Calculated properties

amorphous HfO2 surface with an OH density of 6.7 nm⁻², tetrakis(dimethylamido)hafnium adsorbed on a full inhibitor layer of butyl(dimethylamino)dimethylsilane (bound by SiMe2(nBu)(NMe2) + H* → SiC6H15* + C2H7N; 2.5 per nm²), less one molecule per cell,, 1.19 nm² cell, gas at 10 Pa by transition-state theory on optB88-vdW//r2SCAN+rVV10 (remark: not checked against measurements; one patch of a glass that a learned potential made; with estimated vibrations) => common logarithm of the fraction of sites occupied by the intact molecule at equilibrium at 250 °C, disregarding reactions -12.3
amorphous SiO2 with 4.1 OH per nm², reaction O-[C10H23Si]* + MoCl5 → O-MoCl4* + [C10H23Si]Cl at a full inhibitor layer of (dimethylamino)dimethyl(octyl)silane (bound by SiMe2(nOct)(NMe2) + H* → SiC10H23* + C2H7N; 2.8 per nm²), less one molecule per cell,, 1.45 nm² cell, gas at 10 Pa by transition-state theory on rev-vdW-DF2//r2SCAN+rVV10 (remark: not checked against measurements; one patch of a glass that a learned potential made; the reference layer relaxed to a lower form; the slab has a lower form; with estimated vibrations) => log10(r_net / s⁻¹) per site at 250 °C, competing reactions neglected -24.4, log10(r_net / s⁻¹) per site at 400 °C, competing reactions neglected -19.5, log10(r_net / s⁻¹) per site at 550 °C, competing reactions neglected -16.3
bare TiN(100) slab, bis(cyclopentadienyl)nickel adsorbed, 1.16 nm² cell by RPBE//r2SCAN+rVV10 (remark: not checked against measurements; the adsorbed molecule has a nearly broken bond) => molecular ΔE_ads (negative for binding) 0.05 eV
clean W(110), reaction HfCl4 → HfCl3* + Cl* at a full inhibitor layer of butanethiol (bound by BuSH → C4H9S* + ½ H2; 6.1 per nm²), less one molecule per cell,, 1.48 nm² cell, gas at 10 Pa by transition-state theory on rev-vdW-DF2//r2SCAN+rVV10 (remark: not checked against measurements; from a constrained structure, not a true saddle; the inhibitors move aside, over an unknown barrier; the product can fall back, so it assumes a further step that takes 1 s; the reference layer relaxed to a lower form; the top may be a constrained point on the way into the layer; the top of the way in, as none of the reaction's own was located; with estimated vibrations) => log10(r_net / s⁻¹) per site at 150 °C, competing reactions neglected -11.0, log10(r_net / s⁻¹) per site at 250 °C, competing reactions neglected -9.2, log10(r_net / s⁻¹) per site at 350 °C, competing reactions neglected -9.5